First-principles data

With DFT (r2SCAN), we obtain for ScIr4B (P6/mmm) a NN Ir–B separation of 2.16 Å, a smallest iridium–iridium separation d_min of 2.64 Å, a NN Sc–B separation of 3.05 Å and a NN Sc–Ir separation of 3.05 Å.
With r²SCAN+rVV10, we obtain for K3AcSb2Se6 (C2/m) a NN Sb–Se separation of 2.91 Å, a NN Ac–Se separation of 3.09 Å and a NN K–Se separation of 3.21 Å.